crystal	case	method	remark	result
wurtzite AlN with Ga on 8.33% of the cation sites and Y on 8.33% of the cation sites	stress-free, one quasi-random Al40Ga4Y4N48 cell, single domain	r²SCAN+rVV10	not checked against measurements	elastic constant C$_{11}$ 352 GPa; elastic constant C$_{12}$ 140 GPa; elastic constant C$_{13}$ 114 GPa; elastic constant C$_{33}$ 335 GPa; elastic constant C$_{44}$ 102 GPa
polar o-phase HfO$_2$ (Pca2_1) doped with Y on 6.25% of cation sites, with 1.56% of the O sites vacant for charge compensation and a further 3.12% vacant uncompensated	stress-free, one quasi-random Hf30Y2O61 cell, single domain, axis 1 the long one and 3 along the polarization as counted from fluorite	DFT (LDA)	not checked against measurements; an electronic state is unsure	elastic constant C$_{11}$ 393 GPa; elastic constant C$_{22}$ 380 GPa; elastic constant C$_{33}$ 358 GPa; elastic constant C$_{23}$ 130 GPa; elastic constant C$_{13}$ 131 GPa; elastic constant C$_{12}$ 166 GPa
wurtzite GaN with Zn on 25% of the cation sites and Hf on 25% of the cation sites	stress-free, one quasi-random Ga24Zn12Hf12N48 cell, single domain	r²SCAN+rVV10	not checked against measurements	elastic constant C$_{11}$ 271 GPa; elastic constant C$_{12}$ 137 GPa; elastic constant C$_{13}$ 123 GPa; elastic constant C$_{33}$ 206 GPa; elastic constant C$_{44}$ 72 GPa
scandium-doped wurtzite GaN (50% of cation sites)	(0001) film at 0% biaxial strain, one quasi-random Ga24Sc24N48 cell, single domain	r²SCAN+rVV10	not checked against measurements	elastic constant C$_{11}$ 266 GPa; elastic constant C$_{12}$ 151 GPa; elastic constant C$_{13}$ 131 GPa; elastic constant C$_{33}$ 150 GPa; elastic constant C$_{44}$ 83 GPa
wurtzite AlN alloyed with Ca and Hf at 12.5% and 12.5% of the cation sites, respectively	stress-free, one quasi-random Al36Ca6Hf6N48 cell, single domain	r²SCAN+rVV10	not checked against measurements	elastic constant C$_{11}$ 301 GPa; elastic constant C$_{12}$ 140 GPa; elastic constant C$_{13}$ 118 GPa; elastic constant C$_{33}$ 243 GPa; elastic constant C$_{44}$ 94 GPa
wurtzite AlN alloyed with In and Lu at 4.17% and 4.17% of the cation sites, respectively	stress-free, one quasi-random Al44In2Lu2N48 cell, single domain	hybrid DFT (HSE06)	not checked against measurements	elastic constant C$_{11}$ 375 GPa; elastic constant C$_{12}$ 140 GPa; elastic constant C$_{13}$ 113 GPa; elastic constant C$_{33}$ 348 GPa; elastic constant C$_{44}$ 113 GPa
wurtzite GaN with Mg on 8.33% of the cation sites and Ta on 4.17% of the cation sites	stress-free, one quasi-random Ga42Mg4Ta2N48 cell, single domain	DFT (PBEsol)	not checked against measurements	elastic constant C$_{11}$ 315 GPa; elastic constant C$_{12}$ 124 GPa; elastic constant C$_{13}$ 97 GPa; elastic constant C$_{33}$ 335 GPa; elastic constant C$_{44}$ 84 GPa
polar orthorhombic (Pca21) ZrO2 with Sn on 12.5% of the cation sites	stress-free, one quasi-random Zr28Sn4O64 cell, single domain, axis 1 the long one and 3 along the polarization as counted from fluorite	r²SCAN+rVV10	not checked against measurements	elastic constant C$_{11}$ 269 GPa; elastic constant C$_{22}$ 368 GPa; elastic constant C$_{33}$ 349 GPa; elastic constant C$_{23}$ 106 GPa; elastic constant C$_{13}$ 53 GPa; elastic constant C$_{12}$ 101 GPa
polar Pca2₁ phase of ZrO$_2$ with 3.12 cat.% Sc and Cl on 1.56% of anion sites	stress-free, one quasi-random Zr31ScO63Cl cell, single domain, axis 1 the long one and 3 along the polarization as counted from fluorite	DFT (PBEsol)	not checked against measurements	elastic constant C$_{11}$ 356 GPa; elastic constant C$_{22}$ 362 GPa; elastic constant C$_{33}$ 348 GPa; elastic constant C$_{23}$ 120 GPa; elastic constant C$_{13}$ 103 GPa; elastic constant C$_{12}$ 141 GPa
Sc-doped polar orthorhombic HfO$_2$ (Pca2₁) with Sc on 6.25% of cation sites and charge-compensating vacancies on 1.56% of O sites	(001) film at -1% biaxial strain, one quasi-random Hf30Sc2O63 cell, single domain, axis 1 the long one and 3 along the polarization as counted from fluorite	DFT (LDA)	not checked against measurements	elastic constant C$_{11}$ 445 GPa; elastic constant C$_{22}$ 413 GPa; elastic constant C$_{33}$ 421 GPa; elastic constant C$_{23}$ 150 GPa; elastic constant C$_{13}$ 147 GPa; elastic constant C$_{12}$ 192 GPa
Gd-doped polar orthorhombic HfO$_2$ (Pca2₁) with Gd on 12.5% of cation sites and charge-compensating vacancies on 3.12% of O sites	(001) film at 0% biaxial strain, one quasi-random Hf28Gd4O62 cell, single domain, axis 1 the long one and 3 along the polarization as counted from fluorite	r²SCAN+rVV10	not checked against measurements	elastic constant C$_{11}$ 342 GPa; elastic constant C$_{22}$ 379 GPa; elastic constant C$_{33}$ 382 GPa; elastic constant C$_{23}$ 133 GPa; elastic constant C$_{13}$ 117 GPa; elastic constant C$_{12}$ 149 GPa
polar orthorhombic (Pca21) Hf0.5Zr0.5O2 with La on 6.25% of the cation sites, Ce on 3.12% of the cation sites and compensating vacancies on 1.56% of the O sites	stress-free, one quasi-random Zr15Hf14La2CeO63 cell, single domain, axis 1 the long one and 3 along the polarization as counted from fluorite	DFT (r2SCAN)	not checked against measurements	elastic constant C$_{11}$ 327 GPa; elastic constant C$_{22}$ 363 GPa; elastic constant C$_{33}$ 370 GPa; elastic constant C$_{23}$ 126 GPa; elastic constant C$_{13}$ 106 GPa; elastic constant C$_{12}$ 128 GPa